Calculated properties

Calculations on the (10-11) surface of ZrAsH in P-6m2 with r2SCAN meta-GGA yield a surface energy of 1.52 J/m2. Calculations on a (001) slab of beta-Al2Ca3N4 with r2SCAN meta-GGA yield a surface energy of 1.40 J/m2. Calculations on a (010) slab of Fe10V2Dy in Immm, no. 71 with r2SCAN meta-GGA yield a surface energy of 2.26 J/m2. Calculations on a (20-21) slab of Pt2LaB in P6_222, no. 180 with r2SCAN meta-GGA yield a surface energy of 1.38 J/m2. With r2SCAN meta-GGA, we obtain for a (201) slab of Cu2Se3 in Pmma, no. 51 a surface energy of 0.35 J/m2. With r2SCAN meta-GGA, we obtain for a (110) slab of Mg23Sr6 in Fm-3m, no. 225 a surface energy of 0.69 J/m2. Calculations on a (10-14) slab of Rh7Ca3B2 in R-3m, no. 166 with r2SCAN meta-GGA yield a surface energy of 1.57 J/m2. With r²SCAN+rVV10, we obtain for the (0001) surface of SnP2Se6 in R3 a surface energy of 0.14 J/m2. With r2SCAN meta-GGA, we obtain for a (110) slab of Mo3W in Ibam, no. 72 (remark: perhaps lowered by a distortion) a surface energy of 2.72 J/m2. With r2SCAN meta-GGA, we obtain for the (311) surface of Ca6SnO8 in Fm-3m a surface energy of 1.44 J/m2. With r²SCAN+U, we obtain for a (01-12) slab of HfNiF6 in R-3, no. 148 (remark: may be polar) a surface energy of 1.52 J/m2. Calculations on a (102) slab of SrSHI in Pnma, no. 62 with r²SCAN+rVV10 yield a surface energy of 0.30 J/m2. With r²SCAN+rVV10, we obtain for a (001) slab of Zn3MgTe4 in I-42m, no. 121 a surface energy of 0.52 J/m2. With r2SCAN meta-GGA, we obtain for a (10-10) slab of GaZr3C2 in P6_3/mmc, no. 194 a surface energy of 1.87 J/m2. Calculations on a (151) slab of scandium disilicide (ScSi2) in Cmmm, no. 65 with r2SCAN meta-GGA yield a surface energy of 0.95 J/m2. With r2SCAN meta-GGA, we obtain for a (112) slab of dicobalt boride (Co2B) in I4/mcm, no. 140 a surface energy of 2.77 J/m2. Calculations on a (110) slab of GaCuTeS in Cc, no. 9 with r2SCAN meta-GGA yield a surface energy of 0.44 J/m2. With r2SCAN meta-GGA, we obtain for a (20-1) slab of Tc5Si in C2/m, no. 12 a surface energy of 2.53 J/m2. With r²SCAN+U, we obtain for a (0001) slab of SrNi2As2O8 in R-3, no. 148 a surface energy of 0.50 J/m2. Calculations on a (021) slab of InK2Sb in Pbcm, no. 57 with r2SCAN meta-GGA yield a surface energy of 0.30 J/m2. Calculations on the (101) surface of orthorhombic CaZrO3 in Pnma with r²SCAN+rVV10 yield a surface energy of 1.54 J/m2. With r2SCAN meta-GGA, we obtain for a (111) slab of NiNbGe2 in P4/nmm, no. 129 a surface energy of 1.87 J/m2. With r2SCAN meta-GGA, we obtain for the (211) surface of ZnInAlS4 in I-4 a surface energy of 0.66 J/m2. With r2SCAN meta-GGA, we obtain for the (210) surface of Sc3CdN in Pm-3m a surface energy of 1.86 J/m2. Calculations on the (13-1) surface of HfTi2N in C2/m with r2SCAN meta-GGA yield a surface energy of 2.03 J/m2. Calculations on the (010) surface of Sc2Ti2O7 in C2/c with r2SCAN meta-GGA yield a surface energy of 1.07 J/m2. Calculations on a (100) slab of Cu2SrKTe4 in I4mm, no. 107 with r²SCAN+rVV10 yield a surface energy of 0.49 J/m2. With r2SCAN meta-GGA, we obtain for a (010) slab of Ti3HfO8 in P-1, no. 2 a surface energy of 0.95 J/m2. With r²SCAN+rVV10, we obtain for a (01-18) slab of Zn2TeSe in R3m, no. 160 a surface energy of 0.46 J/m2. Calculations on the (101) surface of LaZn2PN4 in I-42m with r²SCAN+rVV10 yield a surface energy of 1.82 J/m2. Calculations on a (100) slab of MoTa6 in C2/m, no. 12 with r2SCAN meta-GGA yield a surface energy of 2.79 J/m2. Calculations on a (201) slab of Mo2Zr2C3 in C2/m, no. 12 with r2SCAN meta-GGA yield a surface energy of 2.30 J/m2.